Simulation summary

Within LAK on r2SCAN geometries, an In atom (bonded to 6 O; 3.51 Å from the defect) at an O vacancy holding one H (charge -1; as H on metal; the missing O was bonded to 2 In and 1 Zn; nearest metals In at 2.0 Å, In at 2.1 Å, Zn at 2.7 Å, Zn at 3.5 Å and In at 3.6 Å) in a-InGaZnO$_4$ (low density, 5.53 g/cc) (remark: such values missed their lab check, which had only other elements; a learned potential made the glass; it may ionize in a larger cell; metals trap two of the electrons, and in HSE06 such forms are almost never as stable as charge +1) is found to have a nuclear quadrupole interaction constant C_Q(¹¹⁵In) of -151 MHz.